Computed values

Rb₂NiBr₅(100) slab [I4mm], film thickness 18.6 Å
functional: DFT-HSE06
E_vac − E_CBM: 5.9 eV

PdTl2F6 [P-3m1], (10-10) surface, 10.2 Å film
functional: DFT (LDA)
E_vac − E_CBM: 5.4 eV